Simulation summary

Bi-doped 4H-SiC (P6₃mc, 3.0×10²¹ cm⁻³, 6.25% of C sites substituted), periodically repeated neutral dopants, h site coordinated by 4 Si, r2SCAN lattice constants of the pristine host, site symmetry 3m, no SOC | TASK on r2SCAN geometries (remark: not checked against measurements; another form is close in energy, and other methods may prefer it; the valence band edge is ill-defined) | calculated mean energy of the minority-spin Bi p level in the gap (above the valence band edge): 0.57 eV | calculated bottom of the minority-spin Bi p level in the gap (above the valence band edge): 0.010 eV | calculated top of the minority-spin Bi p level in the gap (above the valence band edge): 1.16 eV | filling of the minority-spin Bi p level in the gap: 100 % | share on Bi of the minority-spin Bi p level in the gap: 36 %
Bi-doped 4H-SiC (P6₃mc, 1.3×10²¹ cm⁻³, 2.78% of C sites substituted), periodically repeated neutral dopants, h site coordinated by 4 Si, r2SCAN lattice constants of the pristine host, site symmetry 3m, no SOC | TASK on r2SCAN geometries (remark: not checked against measurements; another form is close in energy, and other methods may prefer it; the valence band edge is ill-defined) | calculated mean energy of the minority-spin Bi p level in the gap (above the valence band edge): 0.33 eV | calculated bottom of the minority-spin Bi p level in the gap (above the valence band edge): -0.37 eV | calculated top of the minority-spin Bi p level in the gap (above the valence band edge): 1.02 eV | filling of the minority-spin Bi p level in the gap: 100 % | share on Bi of the minority-spin Bi p level in the gap: 31 %